Simulation summary

crystal & space group & system & theory & result \\
\hline
MgHgO2 & R-3m & - & DFT-LDA & electron effective mass 0.44 electron masses \\
Sn6SiO8 & F-43m & +3.38% shear strain between [110] and [001] & r2SCAN meta-GGA & energy relative to the unstrained cell -5.117 meV/atom; shear stress 0.691 GPa \\